First-principles data

GGA-PBEsol predicts that CaPt2Zn3 in P6/mmm, no. 191 has a density of electronic states g(E) within roughly 0.2 eV on either side of the Fermi level of 0.326 states/eV per atom, a G_VRH of 48.45 GPa, an E_Hill of 127.7 GPa, a c11 of 158.2 GPa, a c12 of 71.15 GPa and a c13 of 95.18 GPa.
r²SCAN predicts that CdMnCr4Se8 in F-43m has a magnetic moment per atom of 1.21 μ_B/atom.